Computed values

Calculations on Pd3Ga2Sn2 [Cm] with PBE yield a D_calc of 8.494 g/cm^3, an avg. NN distance rNN of 2.636 angstrom, a lattice constant a of 12.50 angstrom, a b-axis lattice constant of 4.105 angstrom, a lattice parameter c of 5.407 angstrom and a conventional unit cell angle β of 101.2 °.
With HSE06@PBE, we obtain for the indium aluminum nitride InAlN₂ [Pna2₁, no. 33] a calculated Eg (direct) of 2.584 eV. In experiments on Al0.5In0.5N (alloy, wurtzite, P63mc), the optical gap is 2.56 eV (film, sputtered on sapphire, degenerate n-type 10^20-10^21 cm-3, Burstein-Moss shifted).